{"compound": "SrSn2(01-11)", "space_group": "P-3m1", "method": "r²SCAN", "surface energy σ [J m-2]": 0.5}